Relaxed structures from a DFT study of Ru on Al's site in Al7BN8 (Cm)

They can include metastable forms and reference structures, such as a clean host or a free molecule. Learned potentials proposed many of the starting structures, and made any amorphous part.

A periodic cell (Al41B6N48Ru, charge -2, net moment 1 μB), relaxed in DD-RSH-CAM with forces of up to 0.14 eV/Å left:
96
Lattice="9.7657 0 0.0055 4.8829 -9.1373 0.0027 -0.0177 0 -10.5579" pbc="T T T"
Al 4.918 -9.102 -10.532
Al 5.045 -6.106 -10.527
N 12.881 -6.109 -10.53
N 7.997 -3.06 -10.511
Al 4.87 -3.05 -10.547
Al 9.866 -3.048 -10.523
Al 4.978 -0.034 -10.55
Al 2.487 -1.483 -9.651
N 5.516 -7.615 -9.624
N 10.248 -7.589 -9.622
Al 12.213 -7.58 -9.631
Al 7.381 -4.656 -9.607
Al 2.486 -4.615 -9.65
N 10.37 -4.592 -9.632
N 5.476 -4.542 -9.636
N 5.512 -1.554 -9.628
Al 7.386 -1.565 -9.635
N 10.369 -1.502 -9.631
Ru 7.712 -7.394 -9.48
Al 5 -7.604 -7.875
Al 4.962 -4.591 -7.86
Al 9.797 -4.567 -7.861
Al 4.95 -1.523 -7.858
Al 9.797 -7.649 -7.786
N 12.79 -7.49 -7.791
N 3.03 -4.723 -7.796
N 7.933 -1.618 -7.794
N 3.043 -1.459 -7.799
Al 9.847 -1.538 -7.849
N 7.9 -4.315 -7.735
N 7.956 -7.897 -7.472
Al 7.394 -6.112 -7.124
N 5.538 -6.092 -6.99
N 10.587 -6.096 -7.008
B 12.216 -6.099 -7.005
Al 2.496 -3.073 -6.988
N 10.423 -3.06 -6.991
N 5.693 -3.041 -7.007
B 7.353 -3.031 -6.998
N 0.812 -0.022 -6.986
N 5.561 -0.029 -6.973
Al 7.391 -0.001 -6.972
B 2.458 -0.015 -6.91
N 12.748 -6.104 -5.397
N 7.859 -3.014 -5.392
Al 4.885 -6.098 -5.29
N 7.998 -6.074 -5.306
Al 9.865 -6.094 -5.266
N 3.123 -3.069 -5.257
Al 9.752 -3.054 -5.28
Al 5 -3.043 -5.262
N 2.969 -0.073 -5.317
Al 4.864 -0.019 -5.268
Al 0.123 -0.012 -5.247
N 8.012 -0.001 -5.238
N 5.495 -7.595 -4.368
Al 7.382 -7.58 -4.408
N 10.374 -7.642 -4.367
Al 12.254 -7.647 -4.363
Al 2.494 -4.557 -4.373
N 5.481 -4.59 -4.372
Al 7.364 -4.587 -4.43
N 10.384 -4.553 -4.367
Al 2.474 -1.601 -4.339
N 10.357 -1.566 -4.339
N 5.492 -1.508 -4.339
Al 7.372 -1.489 -4.347
Al 4.968 -7.623 -2.587
Al 9.831 -7.606 -2.585
N 7.924 -7.496 -2.58
Al 4.954 -4.552 -2.588
N 7.916 -4.637 -2.625
Al 9.829 -4.582 -2.594
Al 4.943 -1.539 -2.562
Al 9.834 -1.514 -2.556
N 12.812 -7.747 -2.522
N 3.04 -4.456 -2.53
N 3.023 -1.694 -2.528
N 7.919 -1.389 -2.498
N 5.688 -6.08 -1.77
B 7.344 -6.026 -1.785
N 5.542 -9.134 -1.72
Al 7.384 -9.129 -1.71
N 10.609 -9.135 -1.737
N 10.445 -6.095 -1.738
Al 12.278 -6.099 -1.7
Al 7.388 -3.062 -1.683
N 10.584 -3.055 -1.726
B 2.459 -3.048 -1.712
N 5.545 -3.047 -1.71
B 7.348 -0.003 -1.717
N 7.898 -5.886 -0.406
N 12.756 -9.124 -0.106
N 2.983 -3.079 -0.127
N 3.188 -0.14 -0.076
Al 9.717 -6.048 -0.036

A periodic cell (Al41B6N48Ru, charge -3, net moment 2 μB), relaxed in DD-RSH-CAM with forces of up to 0.16 eV/Å left:
96
Lattice="9.7657 0 0.0055 4.8829 -9.1373 0.0027 -0.0177 0 -10.5579" pbc="T T T"
Al 4.908 -9.129 -10.541
Al 5.038 -6.099 -10.507
Al 9.721 -6.1 -10.523
N 12.895 -6.069 -10.549
N 8.022 -3.065 -10.505
Al 9.886 -3.056 -10.517
Al 4.878 -3.031 -10.545
Al 5.031 -0.008 -10.532
N 5.584 -1.55 -9.666
Al 2.533 -1.533 -9.707
N 5.282 -7.644 -9.609
N 10.457 -7.615 -9.64
Al 12.347 -7.588 -9.64
Al 2.501 -4.598 -9.649
Al 7.394 -4.648 -9.58
N 10.393 -4.585 -9.622
N 5.476 -4.524 -9.624
Al 7.429 -1.557 -9.643
N 10.4 -1.503 -9.63
Ru 7.674 -7.312 -9.395
N 3.197 -1.863 -8.055
Al 4.958 -7.559 -7.851
Al 9.775 -7.621 -7.867
Al 4.95 -4.562 -7.851
Al 9.804 -4.564 -7.859
Al 4.977 -1.574 -7.914
N 3.023 -4.806 -7.778
N 7.977 -1.571 -7.787
Al 9.909 -1.506 -7.838
N 12.788 -7.488 -7.741
N 7.919 -4.259 -7.709
N 7.942 -7.859 -7.397
Al 7.392 -6.031 -7.126
Al 12.241 -9.123 -6.97
N 5.534 -6.057 -6.966
N 10.579 -6.098 -7.004
B 12.215 -6.12 -7.019
Al 2.515 -3.146 -7.024
N 5.744 -3.033 -6.988
B 7.368 -3.006 -6.974
N 10.437 -3.048 -6.979
N 5.52 -0.033 -7.012
N 5.708 -9.083 -6.908
B 7.201 -8.801 -6.645
N 12.745 -6.094 -5.365
N 7.871 -2.984 -5.367
N 7.812 -9.135 -5.269
Al 9.733 -9.121 -5.3
Al 4.876 -6.069 -5.27
Al 9.859 -6.08 -5.273
N 7.988 -6.039 -5.284
N 3.119 -3.048 -5.268
Al 4.999 -3.02 -5.268
Al 9.759 -3.039 -5.274
Al 4.959 -9.121 -5.189
N 12.864 -9.12 -5.223
N 10.359 -7.626 -4.364
N 5.484 -4.561 -4.359
Al 7.366 -4.553 -4.41
Al 2.49 -4.542 -4.375
N 10.379 -4.54 -4.359
N 5.47 -1.476 -4.35
N 5.485 -7.564 -4.334
Al 12.24 -7.625 -4.346
Al 7.37 -7.507 -4.332
Al 2.465 -1.581 -4.342
Al 7.355 -1.472 -4.337
N 10.354 -1.546 -4.333
Al 4.963 -7.606 -2.551
Al 9.84 -7.596 -2.569
N 7.917 -4.631 -2.607
Al 9.828 -4.584 -2.575
N 3.041 -4.45 -2.551
Al 4.955 -4.543 -2.578
Al 4.943 -1.523 -2.562
N 12.814 -7.736 -2.515
N 7.934 -7.473 -2.545
N 3.029 -1.668 -2.541
Al 9.842 -1.512 -2.548
N 7.926 -1.391 -2.506
N 5.563 -9.129 -1.719
Al 7.408 -9.113 -1.677
N 10.617 -9.13 -1.748
N 5.701 -6.065 -1.746
N 10.443 -6.089 -1.718
Al 12.272 -6.085 -1.694
B 7.358 -6.007 -1.749
B 2.474 -3.063 -1.722
Al 7.396 -3.054 -1.669
N 10.586 -3.053 -1.731
N 5.553 -3.036 -1.717
B 7.356 -0.009 -1.704
N 7.925 -5.877 -0.38
N 2.992 -3.092 -0.212
N 7.902 -0.017 -0.157
N 3.226 -0.106 -0.043

A periodic cell (Al41B6N48Ru, charge -5), relaxed in DD-RSH-CAM with forces of up to 0.14 eV/Å left:
96
Lattice="9.7657 0 0.0055 4.8829 -9.1373 0.0027 -0.0177 0 -10.5579" pbc="T T T"
Al 9.916 -9.095 -10.511
Al 5.079 -6.096 -10.516
N 7.989 -3.064 -10.495
Al 9.85 -3.095 -10.523
Al 4.87 -3.038 -10.538
Al 9.661 -6.193 -10.407
Al 12.523 -7.59 -9.653
Al 7.356 -1.564 -9.656
N 10.377 -1.529 -9.666
Al 2.494 -1.45 -9.733
N 5.061 -7.688 -9.646
N 10.661 -7.663 -9.641
Al 7.38 -4.708 -9.551
Al 2.479 -4.606 -9.641
N 10.385 -4.593 -9.62
N 5.465 -4.514 -9.621
N 5.489 -1.545 -9.621
Ru 7.656 -7.172 -9.308
Al 9.712 -7.565 -7.973
Al 5.002 -7.555 -7.862
Al 9.735 -4.617 -7.878
Al 9.79 -1.557 -7.9
N 2.987 -1.415 -7.867
Al 4.937 -1.444 -7.851
N 3.045 -4.661 -7.792
Al 4.967 -4.548 -7.85
N 7.903 -1.53 -7.817
N 12.831 -7.41 -7.693
N 7.867 -4.199 -7.697
B 2.321 -0.039 -7.399
N 7.917 -7.986 -7.301
Al 7.398 -6.111 -7.175
N 0.794 -0.051 -7.073
N 10.403 -9.095 -6.957
Al 12.235 -9.052 -6.968
N 10.616 -6.079 -6.996
B 12.214 -6.106 -6.994
N 5.529 -6.043 -6.959
N 10.398 -3.056 -7.01
Al 2.466 -3.043 -6.994
N 5.655 -2.976 -6.996
B 7.342 -2.973 -6.991
N 7.869 -2.962 -5.403
Al 5.068 -9.132 -5.272
Al 4.892 -6.06 -5.27
Al 9.889 -6.081 -5.276
N 12.771 -6.059 -5.346
N 8.02 -6.035 -5.307
N 3.114 -3.023 -5.253
Al 4.998 -3.001 -5.25
Al 9.759 -3.045 -5.288
Al 9.742 -9.1 -5.21
N 12.933 -9.109 -5.242
N 3.121 -0.02 -4.759
N 5.51 -7.568 -4.374
N 5.497 -4.551 -4.362
Al 2.499 -4.528 -4.355
Al 7.387 -4.543 -4.442
N 10.395 -4.531 -4.356
Al 7.399 -1.461 -4.35
N 10.434 -7.586 -4.336
Al 12.293 -7.614 -4.345
Al 7.411 -7.523 -4.345
N 10.373 -1.558 -4.349
N 5.543 -1.5 -4.33
Al 2.497 -1.583 -4.239
N 7.945 -4.558 -2.663
Al 4.971 -7.614 -2.587
Al 9.845 -7.574 -2.564
Al 4.966 -4.551 -2.573
Al 9.827 -4.594 -2.561
Al 4.945 -1.529 -2.564
Al 9.847 -1.523 -2.568
N 12.835 -7.728 -2.517
N 7.921 -7.382 -2.511
N 3.052 -4.454 -2.529
N 7.936 -1.394 -2.516
N 3.026 -1.75 -2.442
N 5.691 -6.083 -1.769
N 0.698 0.001 -1.756
N 5.723 -0.002 -1.753
Al 7.428 -9.079 -1.703
B 7.371 -6.088 -1.744
N 10.433 -6.092 -1.675
Al 12.262 -6.088 -1.675
Al 7.4 -3.067 -1.676
N 10.584 -3.055 -1.718
B 2.481 -3.031 -1.676
N 5.553 -3.04 -1.7
B 7.353 -0.045 -1.705
N 7.893 -5.839 -0.416
N 7.896 -0.086 -0.213
N 2.989 -3.062 -0.118
N 3.229 -0.061 -0.061
N 12.948 -6.02 -0.004
Al 9.779 -0.043 -0.035

A periodic cell (Al41B6N48Ru, charge +1, net moment 2 μB), relaxed in DD-RSH-CAM with forces of up to 0.16 eV/Å left:
96
Lattice="9.7657 0 0.0055 4.8829 -9.1373 0.0027 -0.0177 0 -10.5579" pbc="T T T"
N 3.152 -0.017 -10.552
N 12.893 -6.098 -10.527
N 8.016 -3.034 -10.545
Al 9.894 -3.032 -10.537
N 5.557 -7.614 -9.628
N 10.268 -7.573 -9.627
Al 12.226 -7.573 -9.638
Ru 7.552 -7.534 -9.571
Al 2.492 -4.596 -9.645
N 10.373 -4.586 -9.641
N 5.487 -4.54 -9.64
Al 7.358 -4.492 -9.65
Al 7.377 -1.553 -9.642
Al 2.466 -1.494 -9.618
N 5.494 -1.548 -9.635
N 10.363 -1.484 -9.626
Al 4.953 -4.588 -7.856
Al 9.838 -4.567 -7.861
Al 4.952 -1.522 -7.855
Al 4.96 -7.618 -7.834
Al 9.872 -7.637 -7.803
N 12.798 -7.505 -7.81
N 3.033 -4.713 -7.798
N 7.92 -4.472 -7.818
N 7.912 -1.669 -7.796
Al 9.831 -1.55 -7.844
N 3.031 -1.415 -7.783
N 7.915 -7.851 -7.667
N 5.543 -6.101 -6.994
N 10.592 -6.094 -7.009
B 12.223 -6.083 -6.987
Al 2.494 -3.065 -6.971
N 5.705 -3.053 -7.017
N 10.422 -3.061 -6.994
B 7.326 -3.033 -6.99
N 0.815 -0.023 -6.999
N 5.549 -0.019 -6.984
Al 7.387 -0.019 -6.975
Al 7.37 -6.073 -6.949
B 2.438 -0.064 -6.935
N 12.742 -6.097 -5.406
N 7.858 -3.049 -5.416
N 2.972 -0.033 -5.373
Al 4.872 -6.097 -5.276
N 8.021 -6.099 -5.252
N 3.132 -3.053 -5.251
Al 5.008 -3.051 -5.259
Al 9.759 -3.051 -5.279
Al 4.875 -0.017 -5.268
N 8.015 -0.006 -5.254
Al 9.9 -6.092 -5.248
Al 0.123 -0.012 -5.245
Al 12.256 -7.654 -4.372
N 5.492 -7.594 -4.362
Al 7.371 -7.592 -4.374
N 10.375 -7.646 -4.362
N 5.491 -4.598 -4.366
Al 7.37 -4.598 -4.384
Al 2.494 -4.54 -4.368
N 10.381 -4.545 -4.361
N 5.497 -1.509 -4.355
Al 7.375 -1.492 -4.367
Al 2.485 -1.577 -4.35
N 10.37 -1.559 -4.346
Al 4.954 -7.622 -2.589
Al 9.843 -7.597 -2.588
N 7.921 -4.675 -2.556
Al 9.847 -4.569 -2.591
Al 4.955 -4.542 -2.59
Al 4.961 -1.535 -2.582
Al 9.84 -1.506 -2.571
N 12.803 -7.744 -2.521
N 7.921 -7.477 -2.538
N 3.039 -4.432 -2.517
N 3.04 -1.646 -2.504
N 7.923 -1.379 -2.517
N 5.703 -6.08 -1.761
B 7.331 -6.059 -1.799
N 5.542 -9.125 -1.71
Al 7.371 -9.118 -1.724
N 10.604 -9.13 -1.744
B 12.228 -9.128 -1.741
N 10.441 -6.085 -1.732
Al 12.28 -6.088 -1.707
B 2.457 -3.039 -1.718
N 5.548 -3.04 -1.714
Al 7.385 -3.033 -1.712
N 10.597 -3.04 -1.731
N 7.867 -6.031 -0.273
N 12.747 -9.118 -0.1
N 2.985 -3.033 -0.114
Al 4.896 -9.13 0.002
Al 5.03 -6.071 0
Al 9.792 -6.047 -0.035
Al 4.884 -3.04 -0.004
Al 5.067 -0.017 0.003

A periodic cell (Al41B6N48Ru, charge -3), relaxed in DD-RSH-CAM with forces of up to 0.21 eV/Å left:
96
Lattice="9.7657 0 0.0055 4.8829 -9.1373 0.0027 -0.0177 0 -10.5579" pbc="T T T"
Al 4.957 -9.071 -10.508
Al 5.065 -6.091 -10.514
N 12.896 -6.098 -10.524
N 8.024 -3.054 -10.505
Al 4.882 -3.025 -10.538
Al 9.885 -3.035 -10.513
Al 4.979 -0.014 -10.532
Al 2.524 -1.53 -9.696
N 5.586 -1.53 -9.663
N 5.539 -7.585 -9.595
N 10.263 -7.571 -9.613
Al 12.216 -7.568 -9.623
Al 7.407 -4.68 -9.588
Al 2.511 -4.594 -9.644
N 10.399 -4.572 -9.628
N 5.479 -4.521 -9.625
Al 7.436 -1.547 -9.638
N 10.39 -1.482 -9.62
Ru 7.793 -7.279 -9.403
N 3.204 -1.892 -8.06
Al 4.991 -7.571 -7.866
Al 4.963 -4.567 -7.85
Al 9.788 -4.578 -7.865
Al 4.977 -1.581 -7.909
Al 9.75 -7.647 -7.785
N 12.792 -7.507 -7.779
N 3.028 -4.819 -7.775
N 7.975 -1.58 -7.783
Al 9.9 -1.523 -7.828
N 7.911 -4.256 -7.709
N 7.941 -7.95 -7.396
Al 7.415 -6.076 -7.183
N 5.548 -6.072 -6.98
N 10.587 -6.11 -6.999
B 12.221 -6.122 -7.017
Al 2.513 -3.161 -7.022
N 10.437 -3.065 -6.979
N 5.745 -3.034 -6.985
B 7.369 -3.009 -6.976
N 5.534 -0.05 -6.992
Al 7.371 0.001 -6.97
N 5.696 -9.11 -6.901
B 7.199 -8.848 -6.63
N 12.752 -6.105 -5.377
N 7.87 -2.98 -5.37
Al 4.886 -6.077 -5.284
N 7.993 -6.052 -5.31
Al 9.859 -6.081 -5.268
N 3.117 -3.054 -5.266
Al 4.996 -3.02 -5.269
Al 9.757 -3.043 -5.276
Al 4.845 0.001 -5.285
Al 4.955 -9.13 -5.185
N 12.863 -9.123 -5.218
N 2.923 -0.019 -5.244
N 10.359 -7.631 -4.363
Al 2.496 -4.551 -4.377
N 5.481 -4.565 -4.372
Al 7.363 -4.558 -4.443
N 10.387 -4.543 -4.364
N 5.483 -7.57 -4.341
Al 12.238 -7.628 -4.348
Al 7.369 -7.513 -4.349
Al 2.456 -1.597 -4.327
N 10.344 -1.552 -4.321
N 5.472 -1.482 -4.336
Al 7.357 -1.475 -4.326
Al 4.957 -7.601 -2.562
Al 9.836 -7.588 -2.569
N 7.931 -7.467 -2.562
N 7.915 -4.612 -2.646
Al 9.826 -4.57 -2.589
Al 4.956 -4.534 -2.588
Al 4.939 -1.518 -2.551
N 12.808 -7.732 -2.513
N 3.043 -4.452 -2.549
N 3.023 -1.67 -2.533
Al 9.835 -1.501 -2.534
N 7.92 -1.372 -2.486
N 5.686 -6.059 -1.768
B 7.356 -6.001 -1.795
N 5.552 -9.113 -1.709
Al 7.397 -9.098 -1.68
N 10.614 -9.115 -1.728
B 12.24 -9.121 -1.693
N 10.452 -6.078 -1.728
Al 12.283 -6.08 -1.687
B 2.475 -3.056 -1.718
Al 7.394 -3.055 -1.668
N 5.551 -3.032 -1.713
N 10.584 -3.046 -1.727
N 7.905 -5.854 -0.445
N 2.993 -3.096 -0.209
N 12.788 -9.099 -0.107
N 3.196 -0.124 -0.053
Al 9.702 -6.03 -0.019

A periodic cell (Al41B6N48Ru, charge -2, net moment 3 μB), relaxed in DD-RSH-CAM with forces of up to 0.12 eV/Å left:
96
Lattice="9.7657 0 0.0055 4.8829 -9.1373 0.0027 -0.0177 0 -10.5579" pbc="T T T"
Al 4.863 -3.047 -10.551
Al 5 -6.102 -10.537
Al 9.88 -3.055 -10.527
N 8.008 -3.03 -10.529
Al 5.025 -0.005 -10.536
Al 2.47 -4.604 -9.653
Al 7.385 -4.576 -9.662
N 5.211 -7.655 -9.635
N 10.43 -7.606 -9.633
Al 12.333 -7.584 -9.644
N 10.358 -4.602 -9.631
N 5.487 -4.545 -9.642
N 5.508 -1.564 -9.629
Al 7.375 -1.557 -9.646
Al 2.503 -1.458 -9.647
N 10.382 -1.508 -9.637
Ru 7.449 -7.42 -9.504
Al 9.816 -7.653 -7.855
Al 4.954 -7.612 -7.853
Al 4.961 -4.599 -7.868
Al 9.817 -4.57 -7.86
Al 4.956 -1.526 -7.859
Al 9.856 -1.531 -7.857
N 3.031 -4.717 -7.801
N 7.906 -4.385 -7.77
N 7.936 -1.635 -7.805
N 3.049 -1.438 -7.789
N 12.781 -7.479 -7.748
N 7.984 -7.853 -7.473
N 5.545 -6.098 -6.988
Al 7.396 -6.127 -7.018
N 10.579 -6.098 -7.01
B 12.209 -6.114 -6.999
Al 2.499 -3.064 -6.99
N 5.702 -3.057 -7.016
B 7.35 -3.058 -7.011
N 10.425 -3.058 -6.995
N 0.824 -0.013 -6.988
N 5.559 -0.031 -6.984
Al 7.384 -0.005 -6.973
B 7.362 -9.129 -6.911
N 12.746 -6.1 -5.385
N 7.863 -3.033 -5.412
Al 4.881 -6.099 -5.282
N 8.005 -6.074 -5.254
Al 9.876 -6.101 -5.264
N 3.126 -3.064 -5.259
Al 9.759 -3.058 -5.283
Al 5.003 -3.048 -5.266
N 2.974 -0.059 -5.313
Al 4.869 -0.013 -5.28
Al 0.131 -0.012 -5.248
N 8.018 -0.006 -5.244
Al 12.259 -7.653 -4.36
N 5.496 -7.595 -4.36
Al 7.383 -7.585 -4.373
N 10.379 -7.647 -4.366
Al 2.493 -4.551 -4.37
N 5.484 -4.59 -4.368
Al 7.365 -4.583 -4.404
N 10.383 -4.553 -4.364
N 5.494 -1.511 -4.35
Al 7.374 -1.495 -4.365
Al 2.483 -1.592 -4.338
N 10.366 -1.569 -4.346
Al 4.973 -7.623 -2.575
Al 9.838 -7.608 -2.583
N 7.93 -7.488 -2.554
Al 4.955 -4.554 -2.583
N 7.918 -4.633 -2.606
Al 9.831 -4.588 -2.583
Al 4.948 -1.538 -2.568
Al 9.843 -1.518 -2.567
N 12.818 -7.744 -2.523
N 3.041 -4.446 -2.532
N 3.03 -1.68 -2.519
N 7.926 -1.398 -2.526
N 5.702 -6.077 -1.756
B 7.357 -6.015 -1.757
N 5.725 -0.005 -1.754
Al 7.401 -9.12 -1.683
N 10.438 -6.1 -1.733
Al 12.267 -6.093 -1.707
N 10.591 -3.056 -1.729
B 2.461 -3.042 -1.711
N 5.547 -3.047 -1.712
Al 7.39 -3.046 -1.697
N 0.672 -0.005 -1.724
B 7.342 -0.017 -1.723
N 7.924 -5.867 -0.367
N 7.856 -0.027 -0.158
N 2.98 -3.06 -0.125
Al 9.738 -6.114 0
N 12.886 -6.062 0.004
N 3.223 -0.088 -0.038
Al 9.759 -0.014 -0.002

A periodic cell (Al41B6N48Ru, net moment 3 μB), relaxed in DD-RSH-CAM with forces of up to 0.12 eV/Å left:
96
Lattice="9.7657 0 0.0055 4.8829 -9.1373 0.0027 -0.0177 0 -10.5579" pbc="T T T"
Al 4.894 -9.117 -10.549
Al 4.999 -6.067 -10.548
N 12.876 -6.098 -10.531
N 8.015 -3.032 -10.539
Al 9.891 -3.03 -10.534
Al 7.36 -4.519 -9.653
N 5.493 -7.592 -9.615
N 10.273 -7.577 -9.627
Al 12.222 -7.576 -9.639
Al 2.483 -4.601 -9.65
N 10.365 -4.587 -9.638
N 5.481 -4.532 -9.639
N 5.512 -1.552 -9.628
Al 7.385 -1.551 -9.642
Al 2.488 -1.488 -9.646
N 10.372 -1.484 -9.628
Ru 7.523 -7.48 -9.543
Al 4.953 -4.588 -7.857
Al 9.831 -4.562 -7.859
Al 4.955 -1.523 -7.857
Al 4.95 -7.605 -7.835
Al 9.852 -7.644 -7.804
N 12.785 -7.5 -7.801
N 3.029 -4.716 -7.8
N 7.914 -4.44 -7.8
N 7.924 -1.66 -7.796
Al 9.843 -1.541 -7.848
N 3.037 -1.42 -7.79
N 7.924 -7.845 -7.605
N 5.536 -6.094 -6.985
Al 7.371 -6.094 -6.976
N 10.584 -6.094 -7.008
B 12.217 -6.089 -6.992
Al 2.497 -3.062 -6.982
N 5.706 -3.053 -7.015
N 10.425 -3.057 -6.994
B 7.339 -3.049 -7.001
N 0.816 -0.014 -6.998
N 5.551 -0.022 -6.98
Al 7.387 -0.019 -6.974
B 2.454 -0.039 -6.938
N 12.741 -6.099 -5.404
N 7.861 -3.046 -5.413
N 2.974 -0.039 -5.357
Al 4.874 -6.095 -5.273
N 8.013 -6.09 -5.256
Al 9.889 -6.093 -5.25
N 3.132 -3.059 -5.261
Al 9.759 -3.05 -5.281
Al 5.009 -3.049 -5.261
Al 4.874 -0.018 -5.266
N 8.017 -0.005 -5.251
Al 0.126 -0.009 -5.248
Al 12.257 -7.653 -4.369
N 5.494 -7.593 -4.361
Al 7.376 -7.588 -4.371
N 10.376 -7.645 -4.362
N 5.489 -4.594 -4.364
Al 7.369 -4.595 -4.389
Al 2.495 -4.543 -4.372
N 10.383 -4.546 -4.364
Al 2.485 -1.585 -4.355
N 5.5 -1.51 -4.352
Al 7.379 -1.493 -4.365
N 10.368 -1.56 -4.348
Al 4.964 -7.621 -2.583
Al 9.84 -7.602 -2.584
N 7.921 -4.662 -2.568
Al 9.842 -4.57 -2.593
Al 4.956 -4.544 -2.587
Al 4.956 -1.534 -2.576
Al 9.845 -1.505 -2.568
N 12.811 -7.741 -2.523
N 7.923 -7.481 -2.54
N 3.041 -4.444 -2.526
N 3.035 -1.67 -2.529
N 7.929 -1.382 -2.516
N 5.701 -6.077 -1.756
B 7.34 -6.051 -1.783
N 5.551 -9.127 -1.712
N 10.615 -9.131 -1.744
B 12.233 -9.13 -1.734
N 10.439 -6.085 -1.734
Al 12.277 -6.091 -1.708
B 2.46 -3.044 -1.722
N 5.549 -3.04 -1.712
Al 7.388 -3.034 -1.705
N 10.594 -3.044 -1.732
Al 2.507 0 -1.713
N 7.872 -5.974 -0.295
N 12.757 -9.118 -0.105
N 2.983 -3.061 -0.122
Al 9.775 -6.051 -0.035
Al 4.881 -3.034 0
N 3.207 -0.107 -0.048
Al 5.038 -0.029 0.002

A periodic cell (Al41B6N48Ru, charge -2, net moment 3 μB), relaxed in HSE06:
96
Lattice="9.7657 0 0.0055 4.8829 -9.1373 0.0027 -0.0177 0 -10.5579" pbc="T T T"
Al 5.015 -6.1 -10.539
Al 9.715 -6.124 -10.545
Al 9.882 -3.061 -10.527
Al 4.862 -3.047 -10.55
N 8.009 -3.039 -10.526
Al 5.032 -0.001 -10.534
Al 7.388 -4.591 -9.65
N 5.233 -7.66 -9.636
N 10.449 -7.609 -9.635
Al 12.348 -7.586 -9.641
Al 2.474 -4.605 -9.65
N 10.361 -4.607 -9.63
N 5.488 -4.542 -9.64
N 5.506 -1.562 -9.63
Al 7.376 -1.56 -9.644
Al 2.504 -1.456 -9.642
N 10.384 -1.51 -9.637
Ru 7.449 -7.407 -9.498
Al 9.812 -7.647 -7.868
Al 4.958 -4.593 -7.866
Al 9.815 -4.571 -7.859
Al 4.954 -1.523 -7.86
Al 9.85 -1.531 -7.857
Al 4.962 -7.613 -7.849
N 3.031 -4.718 -7.798
N 7.907 -4.374 -7.765
N 7.932 -1.632 -7.803
N 3.048 -1.442 -7.791
N 12.79 -7.474 -7.745
N 7.972 -7.866 -7.487
N 5.544 -6.093 -6.988
Al 7.398 -6.122 -7.04
N 10.581 -6.099 -7.014
B 12.211 -6.117 -7.002
Al 2.499 -3.067 -6.991
N 5.702 -3.051 -7.014
B 7.346 -3.05 -7.006
N 10.423 -3.056 -6.992
N 0.822 -0.016 -6.989
N 5.556 -0.025 -6.986
Al 7.385 0.001 -6.975
B 2.473 0 -6.916
N 12.742 -6.1 -5.389
N 7.857 -3.029 -5.412
Al 4.878 -6.098 -5.283
N 8.004 -6.075 -5.266
Al 9.877 -6.101 -5.268
N 3.124 -3.062 -5.256
Al 9.754 -3.058 -5.28
Al 5.002 -3.045 -5.266
N 2.971 -0.06 -5.319
Al 4.866 -0.011 -5.281
Al 0.128 -0.013 -5.249
N 8.016 -0.007 -5.242
Al 12.259 -7.651 -4.359
N 5.495 -7.594 -4.362
Al 7.383 -7.585 -4.382
N 10.378 -7.646 -4.366
Al 2.493 -4.552 -4.368
N 5.482 -4.59 -4.368
Al 7.364 -4.584 -4.411
N 10.381 -4.554 -4.362
Al 7.373 -1.496 -4.359
Al 2.483 -1.591 -4.333
N 10.365 -1.569 -4.345
N 5.492 -1.508 -4.349
Al 4.968 -7.623 -2.577
Al 9.837 -7.608 -2.582
N 7.93 -7.49 -2.562
Al 4.951 -4.554 -2.584
N 7.917 -4.64 -2.608
Al 9.831 -4.59 -2.579
Al 4.947 -1.536 -2.567
Al 9.841 -1.52 -2.566
N 12.815 -7.747 -2.522
N 3.037 -4.442 -2.528
N 3.029 -1.678 -2.51
N 7.924 -1.398 -2.52
N 5.702 -6.078 -1.762
B 7.354 -6.02 -1.768
N 5.726 -0.004 -1.753
Al 7.401 -9.113 -1.685
N 10.436 -6.102 -1.725
Al 12.268 -6.095 -1.703
Al 7.391 -3.051 -1.696
N 10.592 -3.055 -1.73
B 2.461 -3.041 -1.71
N 5.546 -3.047 -1.711
N 0.673 -0.004 -1.726
B 7.343 -0.018 -1.72
N 7.913 -5.883 -0.374
N 7.86 -0.031 -0.16
N 2.978 -3.054 -0.125
N 12.9 -6.063 0.005
N 3.216 -0.061 -0.025
Al 9.762 -0.022 -0.005
